First-principles data

[HSE06 on r2SCAN+rVV10 geometries] isolated slab with 6 metal-atom layers built from bulk P21/c HfO₂ in the (010) orientation, uncapped, biaxial strain: +1.5% (remark: not checked against measurements): surface formation energy (mean of both faces, relative to the equally strained crystal) = 1.53 J/m², ΔE vs. unstrained bulk m-phase (P21/c) = 437.0 meV per cation, energy of the corresponding bulk at the same strain with respect to unstrained monoclinic (P21/c) bulk = 5.0 meV per cation, unsigned vacuum potential jump ΔV_vac between opposite faces = 0.00 eV
[one-shot HSE06 on r2SCAN+rVV10 orbitals and geometries] isolated slab with 8 metal-atom layers built from bulk P21/c ZrO₂ in the (-101) orientation, each surface carrying 1 added HCl per 35 Å² (remark: not checked against measurements): surface formation energy (mean of both faces, relative to the crystal and free HCl at 0 K) = 0.36 J/m², E_form from bulk monoclinic P21/c and free molecular HCl at 0 K = 100.8 meV per cation, energy of adsorption on the initially bare film, per HCl (negative when energetically favoured) = -2.213 eV